According to r²SCAN, the recoil ejection of SiCl3 from the surface of HCl-modified H-Si(111) (originally one H on each top Si, 5.2 HCl/nm² added) (COM kick to SiCl3 along the outward normal, 1 Si-Si bond to slab, group's Si at depth 1.72 Å from topmost atom, A_cell = 1.15 nm², T = 0 K) (remark: Bader's method divides the host's own bonds unreliably) has a pre-kick Bader charge of the kicked Si of 1.83 e and an average Bader charge on the bonded Si neighbours prior to recoil of 1.49 e.